Q: What does GGA-PBEsol give for Co3Ni5Sn4 (P3m1)?
A: The calculated band gap is 0.0 eV.

Q: What does HISS give for a sheet of NpSO5?
A: The calculated band gap is 4.2 eV.

Q: What does r2SCAN+D3(BJ) give for Ga4SnSb2Te (Fmm2) (remark: doubtful: the gap is so narrow that the bands may be crossed or inverted)?
A: The calculated band gap is 0.1 eV.

Q: What does HSE give for C6H8Cl2N2Ni (P2/c) (at 4.5 GPa)?
A: The calculated band gap is 3.5 eV.

Task: estimate the HSE result for MoN2Zn (P-3m1).
Answer: calculated band gap 0.0 eV

Task: estimate the HSE result for CdO8SiZn5 (Immm).
Answer: calculated band gap 2.4 eV

Task: estimate the HSE06@PBE result for KCdCO3H (P-6m2).
Answer: calculated band gap 2.8 eV

Q: What does r²SCAN give for AsPd5Pt (P4/mmm) (-0.75% equibiaxial strain in (001))?
A: The calculated band gap is 0.0 eV.

Task: estimate the SCAN0 result for P2Pb3Se6 (P-3) (+2% [1-100] uniaxial strain).
Answer: calculated band gap 2.0 eV

Task: estimate the HSE result for BiCsInTl (R3m).
Answer: calculated band gap 0.0 eV

Q: What does HSE give for Ac2CaO4 (I4/mmm)?
A: The calculated band gap is 4.0 eV.

Task: estimate the GGA-PBEsol result for B4Ni (R-3m) (-0.8% equibiaxial strain in (0001)).
Answer: calculated band gap 0.0 eV

Task: estimate the optB88-vdW result for Mn4Ti5W (P4/mmm) (at 16 GPa).
Answer: calculated band gap 0.0 eV

Task: estimate the M06-2X result for AlGa2PTe3 (Cm) (remark: doubtful).
Answer: calculated band gap 3.0 eV

Task: estimate the B3PW91 result for hexagonal La2O2S (P-3m1) (+3% biaxial strain in the (0001) plane).
Answer: calculated band gap 4.6 eV

Q: What does HSE give for Bi6O8Se (R-3)?
A: The calculated band gap is 2.8 eV.

Task: estimate the GGA-PBEsol result for Al2La6NO (Fm-3m) (-2% equibiaxial strain in (110)).
Answer: calculated band gap 0.0 eV

Q: What does r2SCAN+D3(BJ)-ATM give for CuIn5 (P4/mmm)?
A: The calculated band gap is 0.0 eV.

Task: estimate the PBEsol+D3 result for C3H12GaN (R3m).
Answer: calculated band gap 5.5 eV

Task: estimate the GGA-PBEsol result for MnSe4Si (C2/m).
Answer: calculated band gap 0.0 eV

Q: What does HSE03 give for BaFSi (R-3m)?
A: The calculated band gap is 0.3 eV.

Task: estimate the HSE result for Pb4S3Te (C2/m) (uniaxial [100] strain of +1.5%, laterally clamped).
Answer: calculated band gap 1.0 eV

Task: estimate the WC result for Pd2Ti (I4/mmm) (at 5 GPa).
Answer: calculated band gap 0.0 eV

Task: estimate the r²SCAN result for KBa2O6Br (R-3) (on the lattice of KBa2O6I).
Answer: calculated band gap 1.9 eV

Task: estimate the GGA-PBEsol result for P4SbSc5 (R-3m) (at the lattice parameters of Y5P4Sb).
Answer: calculated band gap 0.0 eV

Task: estimate the HSE result for B7NP6 (I-4m2) (-1.5% equibiaxial strain in (001)).
Answer: calculated band gap 1.3 eV

Q: What does revM11 give for B6CaO12Pb2 (R-3) (biaxially strained by -2.25% in the (0001) plane, cell otherwise fixed)?
A: The calculated band gap is 10.6 eV.

Task: estimate the HSE06+D3(BJ) result for C6N4 (P21/c) (+1.6% biaxial strain in the (010) plane).
Answer: calculated band gap 3.0 eV

Task: estimate the AM05 result for Co5Ni2Pt (I4/mmm).
Answer: calculated band gap 0.0 eV

Q: What does GGA-PBEsol give for SrLaN (P4/nmm)?
A: The calculated band gap is 0.0 eV.

Task: estimate the HISS result for Pd3S (Cmcm).
Answer: calculated band gap 0.0 eV

Q: What does PBEsol0 give for O8Pb2Zr3 (C2/m)?
A: The calculated band gap is 5.1 eV.